DFT results

Zn4OTeS2 (#111) was studied in LDA (remark: doubtful: it includes the strain energy of another functional's geometry), where its mixing energy relative to Zn4OS3 and Zn4OTe3 in the P-43m structure equals 47.27 meV per atom.